Formula	Symmetry	Case	Theory	Result
Fe₅Co₆Pt₂Ni	P4mm	uniaxial strain ε = +3% along [110]	DFT (PBEsol)	a-axis length 2.853 angstrom; cell length c 19.99 angstrom; density 11.04 g/cm3; mean distance to the closest neighbouring atom 2.410 angstrom; shortest Co nearest-neighbour distance 2.361 angstrom; distance from Co to its farthest first-shell neighbor 2.853 angstrom
La₂MnAlO₆	P4/mmm	-	DFT (PBEsol)	a-axis length 3.815 angstrom; cell length c 7.569 angstrom; density 6.868 g/cm3; mean distance to the closest neighbouring atom 2.049 angstrom; shortest Mn nearest-neighbour distance 1.908 angstrom; distance from Mn to its farthest first-shell neighbor 1.923 angstrom
GaAl₅P₃As₃	P3m1	+2% equibiaxial strain in (0001)	r2SCAN meta-GGA	a-axis length 4.020 angstrom; cell length c 19.13 angstrom; density 3.239 g/cm3; mean distance to the closest neighbouring atom 2.412 angstrom; shortest Al nearest-neighbour distance 2.369 angstrom; distance from Al to its farthest first-shell neighbor 2.461 angstrom
ordered Si₃.₅Ge₀.₅C₃	R3m	at 4 GPa	rev-vdW-DF2	a-axis length 3.047 angstrom; cell length c 61.08 angstrom; density 3.462 g/cm3; mean distance to the closest neighbouring atom 1.916 angstrom; shortest Ge nearest-neighbour distance 2.481 angstrom; distance from Ge to its farthest first-shell neighbor 2.481 angstrom